First-principles data

We ran PET-OMat-S (machine-learned potential) on HfTa2NbN4 [P3m1] and found that its lowest optical phonon at the zone centre (negative if imaginary) is 87.83 cm⁻¹. We ran DFT (r2SCAN) on a (10-10) film of Ca3Mg3In2Ga (about 14 Å thick (on the ordered crystal's own axes), with Li for the outermost Ca) and found that its work function is 3.57 eV. When the Cu_Ir defect in Ca3Ir4Si4 [I-42m] (substituted fraction x = 1/12) is calculated with DFT (PBEsol), the density of states within about 0.4 eV of the Fermi level is 0.334 states/eV per atom. We ran DFT (r2SCAN) on RbKMg2Bi2 [P4mm] and found that its lattice constant a is 4.942 Å and its lattice constant c is 8.585 Å.